Formula, System, Theory, Remark, Result
"(0001) surface of fluorinated α-Al2O3, 10.2 F atoms/nm²", "ligand transfer F* + B(CH3)3 → CH3* + BF(CH3)2, which hands CH3 to a top Al atom (originally bonded to 2 O and 2 F), surface unit cell of 1.37 nm²", r²SCAN+rVV10, the starting site has a lower form, Bader charge of the reacting Al atom at the transition state 2.56 e; Bader charge of the reacting F atom at the transition state -0.90 e; Bader charge of the reacting B atom at the transition state 2.11 e; Bader charge of the reacting C atom at the transition state -0.78 e
α-cristobalite SiO2(101) with a single-silanol density of 4.9 nm⁻², "reaction O-AlEt(OH)* + H2O → O-Al(OH)2* + C2H6 (co-reactant's ligand exchange; following O-H* + AlEt3 → O-AlEt2* + C2H6 and then O-AlEt2* + H2O → O-AlEt(OH)* + C2H6; the grafted Al is bonded to one O and one OH of the surface), 1.63 nm² surface cell", r²SCAN+rVV10, charges from the smooth valence density, Bader charge of the reacting Al atom at the transition state 2.46 e; Bader charge of the reacting C atom at the transition state -0.65 e